vdW-DF-cx gives ZrNbW2N4 (space group P-6m2) a computed bandgap of 0.00 eV.

hybrid DFT (HSE06) gives a (11-20)-oriented surface of Rb4PtAs2 (space group R-3m) (5.8 Å film) a computed bandgap of 0.00 eV.